Pb2ZrSnO6 in P4/mmm
functional: LDA
formation energy: -2.20 eV per atom